First-principles data

compound & symmetry & system & theory & result \\
\hline
ZrSi$_{2}$ & Cmcm, orthorhombic & platinum diffusion via vacancies, substitutional on the Si site, bound to V_Si, lattice parameters c < a < b & r2SCAN & q$_{Bader}$(Pt) at the transition state -2.25 e; local magnetic moment on Pt in the transition state 0 μB; saddle-point relaxation volume 6.1 Å^3; minimum Pt-Si distance at the transition state 2.27 Å; minimum Pt-Zr distance at the transition state 2.87 Å \\
pristine platinum (111) substrate & - & surface Pt atom (bonded to 9 Pt, and to N of the adsorbate; 0.2 Å above the adsorbate-free surface's top heavy atom; one of 2 alike) beside intact adsorbed Hf(NMe2)4, θ = 0.94 nm⁻² & r²SCAN on r²SCAN+rVV10 geometries & ground-state q$_{Bader}$(Pt) 0.14 e; Bader charge on Pt in the core-hole state, including the charge of the hole 0.16 e \\